hybrid DFT (HSE06) gives an O atom (bonded to 3 Ga at 1.86 to 2.05 Å; 2.1 Å from the defect's centre; 1.6 Å into the β-Ga2O3 from the interface) at an O vacancy (charge +2; 3.1 Å into the β-Ga2O3 from the interface) in a stack of a-Al2O3/β-Ga2O3(-201) (remark: one small model of the interface; the glass has partly ordered) an IAO atomic charge of oxygen in the electronic ground state of -0.75 e.
hybrid DFT (HSE06) gives an O atom (bonded to 4 Hf at 2.02 to 2.19 Å; 1.9 Å from the defect's centre; 1.6 Å into the amorphous HfO2 from the interface) at an O vacancy (charge +2; 0.5 Å into the amorphous HfO2 from the interface) in a stack of amorphous HfO2/amorphous Al2O3 heterostructure (remark: one small model of the interface; includes a wider rearrangement of the stack; atoms move off their sites) an IAO atomic charge of oxygen in the electronic ground state of -0.71 e.